First-principles data

monoclinic ZrSnP2I2 (space group Pm)
functional: PBE+D3(BJ)
⟨d⟩ from the Zr site to its 8 NNs: 2.904 angstrom